Simulation summary

Task: estimate the r²SCAN on HSE06 geometries result for Ca on Al's site next to Hf on Al's site in wurtzite AlN (space group P63mc) (charge -1, spin 1/2, about C1 symmetry, nucleus: Ca with 4 N at 2.19 to 2.24 Å, part of the defect, 3.11 Å from the atom with the most spin) (remark: the isotropic part lacks core polarization).
Answer: isotropic ⁴³Ca hyperfine coupling a 0.61 MHz and anisotropic ⁴³Ca hyperfine constant b (A∥ = a + 2b) -0.96 MHz